Calculated properties

Formula; Space group; System; Functional; Remark; Activation energy for Al-vacancy-mediated diffusion at equilibrium under Ti-rich conditions, referenced to the most stable site [eV]; Equilibrium activation energy Q for diffusion via Al vacancies in the Al-rich limit, measured from its lowest-energy site [eV]
intermetallic TiAl₃; I4/mmm, No. 139; solute Sc atoms, chemical-potential range limited by precipitation of the pure elements or by vacancies forming spontaneously, without other compounds as competing phases; PBEsol on r2SCAN geometries; "the same calculation in r2SCAN missed its lab check; this route is in doubt"; 2.95; 5.33